RPBE//rev-vdW-DF2 predicts that the reaction CoCp(CO)2* → Co(CO)2* + (Cp)* on Si-terminated CoSi2(111) precovered with 16.1 Si per nm² (surface cell area 1.49 nm²) (remark: DFT didn't follow the whole path; the reactant is unbound in this method, so this means little) has an Ea from the adsorbed reactant of 0.44 eV. optB88-vdW//rev-vdW-DF2 predicts that the reaction Rh(hfac)(CO)2* → Rh(hfac)(CO)* + CO* on Rh(111) precovered with 5.7 CO per nm² (1.57 nm² cell, hfac: hexafluoroacetylacetonate) (remark: the same calculation in rev-vdW-DF2 missed its lab check on clean surfaces' barriers) has an Ea from the adsorbed reactant of 0.24 eV, a transition-state energy relative to the gas-phase reactant of -2.45 eV and a ΔΔE_TS (covered − clean, each vs. gas phase) of 0.58 eV.